At the r²SCAN with spin-orbit coupling, by independent particles and with the shift to HSE06's gap, where absorption reaches 1 per μm level, ordered Rb0.5K0.5Br3 (P2/m) (gap: HSE06, wavelength: 589, thickness: 500) (remark: by direct transitions alone, 0.20 eV above the indirect gap) shows an E(α = 1 μm⁻¹) with SOC of 3.38 eV.

At the r²SCAN with spin-orbit coupling, by independent particles and with the shift to HSE06's gap, where absorption reaches 1 per μm level, CaAc2HfS6 (P2_1/c) (gap: HSE06, wavelength: 589, thickness: 500) shows an E(α = 1 μm⁻¹) with SOC of 3.25 eV.

According to r²SCAN with spin-orbit coupling, by independent particles and with the shift to HSE06's gap, where absorption reaches 1 per μm, KNaSb2S4 (C2) (gap: HSE06, wavelength: 589, thickness: 500) (remark: 0.37 eV above the gap) has an E(α = 1 μm⁻¹) with SOC of 2.20 eV.

At the PBE with spin-orbit coupling, by independent particles and with the shift to HSE06's gap, where absorption reaches 1 per μm level, PbTeI6 (R3) (gap: HSE06, wavelength: 589, thickness: 500) (remark: by direct transitions alone, 0.09 eV above the indirect gap) shows an E(α = 1 μm⁻¹) with SOC of 1.82 eV.

According to r²SCAN with spin-orbit coupling, by independent particles and with the shift to HSE06's gap, where absorption reaches 1 per μm, LiZnSb (F-43m) (gap: HSE06, wavelength: 2000, thickness: 500) (remark: by direct transitions alone, 0.66 eV above the indirect gap) has an E(α = 1 μm⁻¹) with SOC of 1.62 eV.

At the PBE with spin-orbit coupling, by independent particles and with the shift to HSE06's gap, where absorption reaches 1 per μm level, double perovskite Ba2LuSbO6 (gap: HSE06, wavelength: 266, thickness: 500) shows an E(α = 1 μm⁻¹) with SOC of 5.60 eV.

According to r²SCAN with spin-orbit coupling, by independent particles and with the shift to HSE06's gap, where absorption reaches 1 per μm, Cs2SBr4 (P4/mmm) (gap: HSE06, wavelength: 589, thickness: 500) (remark: 0.76 eV above the gap) has an E(α = 1 μm⁻¹) with SOC of 3.55 eV.

According to PBE with spin-orbit coupling, by independent particles and with the shift to HSE06's gap, where absorption reaches 1 per μm, LiZr2N3 (C2/m) (gap: HSE06, wavelength: 589, thickness: 500) (remark: by direct transitions alone, 0.76 eV above the indirect gap) has an E(α = 1 μm⁻¹) with SOC of 2.23 eV.

According to r²SCAN with spin-orbit coupling, by independent particles and with the shift to HSE06's gap, where absorption reaches 1 per μm, CsLuSn2O6 (Cmcm) (gap: HSE06, wavelength: 589, thickness: 500) (remark: by direct transitions alone, 0.28 eV above the indirect gap) has an E(α = 1 μm⁻¹) with SOC of 4.54 eV.

According to r²SCAN with spin-orbit coupling, by independent particles and with the shift to HSE06's gap, where absorption reaches 1 per μm, KAuS2 (C2/m) (gap: HSE06, wavelength: 589, thickness: 500) (remark: by direct transitions alone, 0.99 eV above the indirect gap) has an E(α = 1 μm⁻¹) with SOC of 2.53 eV.

According to r²SCAN with spin-orbit coupling, by independent particles and with the shift to HSE06's gap, where absorption reaches 1 per μm, Ca2P2Se6 (P2_1/c) (gap: HSE06, wavelength: 589, thickness: 500) has an E(α = 1 μm⁻¹) with SOC of 3.28 eV.

According to r²SCAN with spin-orbit coupling, by independent particles and with the shift to HSE06's gap, where absorption reaches 1 per μm, CsYCdSe3 (Cmcm) (gap: HSE06, wavelength: 589, thickness: 500) has an E(α = 1 μm⁻¹) with SOC of 3.10 eV.